Calculated properties

compound & system & functional & remark & result \\
\hline
gaseous BCl2(NSi2H6) & name: dichloro(disilylamino)borane & G0W0@ωB97X-D3(BJ)//ωB97X-D3(BJ) & not checked against measurements & binding energy of occupied level 15 counted down from the HOMO, degenerate levels counted once 25.4 eV; binding energy of occupied level 16 counted down from the HOMO, degenerate levels counted once 25.8 eV; binding energy of occupied level 17 counted down from the HOMO, degenerate levels counted once 27.4 eV \\
m-HfO$_2$ & C in an interstitial position (C$_{i}$), charge q = 0, n$_{def}$ = 1×10²⁰ cm⁻³ & r2SCAN + T-matrix and Boltzmann transport & this method missed its lab check; the host's anharmonic force constants fit less well than usual; its structure depends on the supercell's size & average phonon-defect scattering rate at 1.5 THz due to force-constant changes only 2.3 ns⁻¹; average phonon-defect scattering rate at 2 THz due to force-constant changes only 6.3 ns⁻¹; average phonon-defect scattering rate at 3 THz due to force-constant changes only 38 ns⁻¹; average phonon-defect scattering rate at 4 THz due to force-constant changes only 64 ns⁻¹; average phonon-defect scattering rate at 6 THz due to force-constant changes only 96 ns⁻¹; average phonon-defect scattering rate at 8 THz due to force-constant changes only 100 ns⁻¹ \\
wurtzite AlN & S-Mg pair (S$_{N}$–Mg$_{Al}$), charge 0, atom: Al with 3 N at 1.85 to 1.87 Å and 1 S at 2.19 Å, 2.2 Å from the defect & r2SCAN meta-GGA & - & QTAIM atomic charge of Al in the ground state 2.37 e; change in Al Bader charge relative to the perfect crystal -0.03 e \\
Si diffusion along the Σ3 (112)[1-10] symmetric tilt grain boundary in fcc Ir & - & RPBE & the same calculation in r2SCAN missed its lab check & relative energy of substitutional Si, referenced to the most stable Si state there 0.00 eV; excess energy of the Si_Ir–V_Ir defect complex over the most favorable Si state there 1.29 eV; energy of the Si interstitial/interstitialcy relative to the lowest-energy Si configuration there 0.61 eV \\